Ga4InP4Sb (R3m, no. 160) (+6.75% shear strain between [11-20] and [1-100]) was studied in HSE, where its calculated direct band gap equals 0.263 eV, its strain-induced change in total energy equals 16.28 meV per atom and its stress in shear equals 3.373 GPa.
Within HSE, Rb2KTcO4 (I-4) is found to have a ΔE_f of -1.6 eV/atom.
Within r2SCAN+SOC, MoPt2 (Immm, no. 71) (+1.6% biaxial strain in the (100) plane, other dimensions held) is found to have a density of states within about 0.2 eV of the Fermi energy of 0.629 states/eV per atom, a mean Fermi velocity ⟨v_F⟩ of 4.897 10⁵ m/s, a strain-induced change in total energy of 16.14 meV per atom and an avg. in-plane stress (+ = tension) of 10.21 GPa.
Within GAM, AlZn4 (Cmmm, no. 65) (on the lattice of Au4Al) is found to have a density of states within about 0.2 eV of the Fermi energy of 0.308 states/eV per atom.
Al2As3In2P (P-4m2, no. 115) (+1% biaxial strain in the (110) plane) was studied in HSE, where its cell parameter a equals 4.128 angstrom, its unit cell dimension c equals 11.81 angstrom, its theoretical density equals 4.453 g/cm³, its mean nearest-neighbour distance equals 2.510 angstrom, its d_min(P–first shell) equals 2.556 angstrom and its maximum distance from P to its first-shell neighbors equals 2.556 angstrom.
Within GGA-PBEsol, CoGe4Mn2NiY2 (C222, no. 21) is found to have a net spin moment of 0.5 μ_B/atom.
Within r²SCAN, Mo2O6TiV (R3, no. 146) (+1.2% biaxial strain in the (0001) plane) (remark: doubtful) is found to have a cell parameter a of 5.083 angstrom, a unit cell dimension c of 14.53 angstrom, a theoretical density of 5.925 g/cm³, a mean nearest-neighbour distance of 2.021 angstrom, a d_min(O–first shell) of 1.961 angstrom and a maximum distance from O to its first-shell neighbors of 2.116 angstrom.
Within PBEsol+DMFT, As2HfNiSr (I-4m2, no. 119) (on the lattice of SrTiNiAs2) is found to have a highest long-lived on-site d-electron moment in the paramagnetic (PM) phase of 0.035 μ_B, a max. d-shell μ_inst of 0.987 μ_B and an effective mass enhancement of 1.230.